1. BaAuGa2 (R-3m): r²SCAN theoretical band gap in the presence of spin-orbit coupling 0.00 eV
2. Ba3Co4Si16 (I4/mmm): r²SCAN Ba 5p PDOS per atom integrated over occupied states 5.9, centre of gravity of the occupied Ba 5p states with respect to the Fermi energy -13.05 eV, Co 3d PDOS per atom integrated over occupied states 8.1, centre of gravity of the occupied Co 3d states with respect to the Fermi energy -1.99 eV, Si 3p PDOS per atom integrated over occupied states 2.8, centre of gravity of the occupied Si 3p states with respect to the Fermi energy -3.80 eV
3. K3PuSb2Te6 (C2/m): r²SCAN+rVV10 principal component of the electric field gradient at the antimony site -1.83 ×10²¹ V/m², asymmetry parameter η of the Sb EFG tensor 0.16, unsigned quadrupole coupling constant (QCC) of Sb 24.0 MHz, maximum antimony nuclear quadrupole resonance (NQR) frequency 7.17 MHz
4. La4AuAsTe2 (P2/m): r²SCAN+rVV10 mean Bader charge on lanthanum atoms 1.57 e, mean Bader charge on gold atoms -1.75 e, mean Bader charge on arsenic atoms -1.80 e, mean Bader charge on tellurium atoms -1.36 e
5. BaSrZnF6 (P-31c): r²SCAN atomic volume 18 Å³ per atom
6. RbSnCl2F (P2_1/m): r²SCAN+rVV10 shifted to the HSE06 gap refractive index extrapolated to infinite wavelength 1.91, high-frequency dielectric constant ε∞ 3.64, n at 589 nm 1.97, long-wavelength Δn 0.210, optical anisotropy Δn (589 nm) 0.247, Abbe's number 19
7. MgAg2Ga2 (C2/m): r²SCAN spectral width of the indefinite-permittivity range 0.00 eV, average imaginary part of the interband relative permittivity (800–2500 nm) 51
8. Y2B4C (Immm): r²SCAN g(EF) 0.22 per eV per atom
9. Sc5CoRh4 (P4/mmm): r²SCAN Sc–Co nearest-neighbor distance 2.73 Å, Sc–Rh nearest-neighbor distance 2.76 Å
10. Pu2I3F (C2/m): r²SCAN+rVV10 enthalpy of formation -1.9 eV per atom
11. Ba3Al11 (Immm): r²SCAN g(EF) 0.43 per eV per atom
12. NaLi3CrSbO6 (C2): HSE magnitude of the largest Cr magnetic moment within atomic spheres 2.46 μB
13. Hf3Ni4As4 (I-42m): r²SCAN pressure coefficient of the band gap dE_g/dP -4.1 meV/GPa, theoretical band-gap deformation potential dE_g/d ln V 0.55 eV, theoretical dE_g^dir/d ln V 0.66 eV, bulk modulus (K) 135 GPa
14. Rb5As2I2 (Cmce): r²SCAN+rVV10 magnetisation μ0M 0.032 T, electron spin polarisation at εF -100 %
15. BaMo2TeO9 (P2_1): HSE theoretical minimum direct band gap 4.17 eV, theoretical band gap in the presence of spin-orbit coupling 4.07 eV, theoretical direct band gap with SOC 4.14 eV
16. C12H16Cs2N12O16Zn (C2/m): HSE theoretical band gap 6.2 eV